r2SCAN meta-GGA run on monoclinic HfO2 (P21/c), interstitial Ru, net spin 2 μB at charge +2 and 1 μB at charge +1 (remark: the spin is unsure; such energies were too low in their lab check) finished: vertical emission energy for radiative capture of an electron by the defect in charge state +2 = 1.79 eV, vertical electron photoionization energy of the defect in charge state +1 = 3.42 eV